DFT results

rock-salt CGe was studied in PET-MAD-S 1.6 (machine-learned potential), where its formation energy equals 1.26 eV per atom.

Br<sub>6</sub>CdGe<sub>2</sub> [P-3m1, no. 164] was studied in rev-vdW-DF2, where its formation energy equals -0.91 eV per atom.

Ag<sub>2</sub>CuAl intermetallic [I-4m2, no. 119] was studied in r²SCAN+rVV10, where its formation energy equals -0.02 eV per atom.

Sc<sub>2</sub>InGaN<sub>4</sub> (scandium indium gallium nitride) [C2, no. 5] was studied in r²SCAN (remark: doubtful: it includes the strain energy of another functional's geometry), where its formation energy equals -1.08 eV per atom.

Within GGA-PBE, ordered Ta<sub>0.4</sub>Nb<sub>0.6</sub>P [Immm, no. 71] (remark: doubtful: it includes the strain energy of another functional's geometry) is found to have a formation energy of -0.58 eV per atom.

HfVCd intermetallic [I4mm, no. 107] was studied in r²SCAN (remark: doubtful: it includes the strain energy of another functional's geometry), where its formation energy equals 0.18 eV per atom.

ReSSe [R3m] was studied in MACE-MPA-0 (machine-learned potential) (remark: doubtful: it includes the strain energy of another functional's geometry), where its formation energy equals -0.19 eV per atom.

Within SevenNet-0 (machine-learned potential), TiNbO4 [R-3m] is found to have a formation energy of -2.62 eV per atom.